Computed values

Compound & Space group & Case & Functional & Remark & Result & expt. \\
\hline
Cu₃Sr₂Se₂O₂ & I4/mmm & neutral missing selenium atom (v_Se), 36-atom cell, μ_i = μ_i(pure element) & PBEsol & doubtful: a missing or small moment may come from starting with too little spin, or none & defect formation enthalpy ΔH_f 2.8 eV & - \\
MnNaSi₂O₆ & C2/c & neutral missing manganese atom (v_Mn), 40 atoms/cell & HLE16 & - & total magnetic moment per cell 9 μB; max. atomic spin moment m_s 3.607 μB & - \\
GaSc₄C₂Sb & P6̄m2 & (112̄0)-oriented surface, film 5.0 angstroms in thickness & PBEsol & - & surface energy 1.6 J/m^2 & - \\
In₃Ni₃Mg₂ & P6₃/mcm & substitutional cadmium on the indium site (Cd_In), 1 of 12 replaced & BLYP & - & N(E) within ~0.4 eV of E_F 0.413 states/eV per atom & - \\
θ-Al₂O₃ & - & (1 0 0)-oriented surface, film 11.5 angstroms in thickness & PBEsol+D3(BJ) & - & calculated energy gap 4.5 eV & bulk Al2O3 (θ, C2/m): band gap = 7.4 eV \\
Rb2Cu2HfTe4 & C222 & - & PET-OMat-S (machine-learned potential) & - & isotropic shear modulus μ (Hill approximation) 12.28 GPa; VRH Young's modulus 30.79 GPa; Poisson's ratio (Voigt–Reuss–Hill average) 0.253; isotropic aggregate V_P 2.583 km/s; speed of sound (shear waves, polycrystal) 1.485 km/s; Debye temperature Θ_D from the average sound velocity 153.6 K & - \\
Sn₃PtSr₃ & P1̄ & substitutional calcium on the strontium site (Ca_Sr) (15-fold site), 1 of 12 replaced & PBEsol & - & ΔE_sub 0.0 eV & - \\
ordered In₀.₂₅Al₀.₇₅Sb & Cm & - & LDA & - & calculated energy gap 0.6 eV & - \\
V₃Ti₃Zr₂N₄ & Pm & substitutional sulfur on the nitrogen site (S_N) (next to 2 Ti and 4 V), 1 of 8 replaced & PBEsol & - & N(E) within ~0.4 eV of E_F 0.678 states/eV per atom & - \\
SrMg4Zn & Pmma & neutral Sr-on-Mg antisite (next to 8 Mg, 2 Sr and 2 Zn), 24-atom cell & r2SCAN & - & N(E) within ~0.4 eV of E_F 0.467 states/eV per atom & - \\
AuCu₃Rb₄O₈ & Cm & - & PBEsol & doubtful: it relaxed to a cell whose proportions differ from the given one's by over 8% & enthalpy of mixing ΔH_mix from the Cmcm end members RbCuO₂ and RbAuO₂ 4.457 meV atom⁻¹; reciprocal of the direction-averaged inverse hole effective mass 2.289 m0 & - \\
In₆Au₅Sb₄ & P1 & neutral missing gold atom (v_Au) (site 4 of 5), 30 atoms/cell & HSE06 & - & N(E) within ~0.4 eV of E_F 0.332 states/eV per atom & - \\
SnGeSi₄N₈ & Pm & - & MACE-MPA-0 (machine-learned potential) & - & ΔE_f -0.7 eV atom⁻¹ & - \\
TiCoScSi₂ & C2/m & (0 1 0)-oriented surface, film 3.9 angstroms in thickness & MACE-MPA-0 (machine-learned potential) & - & surface energy 1.9 J/m^2 & - \\
Ba2SeTe & Pmmn & (100) surface, 11.9 Å film & HSEsol & - & EA 2.3 eV & - \\
SnGa₃Al₂Ag₂Ba₂ & C2 & - & BEEF-vdW & doubtful: it includes the strain energy of another functional's geometry & enthalpy of mixing ΔH_mix from the Imm2 end members BaAgAlGa₂ and BaAgAlSn₂ -11.11 meV atom⁻¹ & - \\